Calculated properties

rev-vdW-DF2 run on HfH(NH₂)F(a) → HfH(NH₂)(a) + F(a) on HfN(100)-Hf/N finished: dTS(Hf-F), breaking bond = 3.53 angstrom, transition-state imaginary-mode wavenumber with immobile slab atoms, sign dropped = 84 1/cm, net Bader charge of the adsorbate at the transition state = -0.99 e, zero-point energy correction to the forward activation energy = -0.02 eV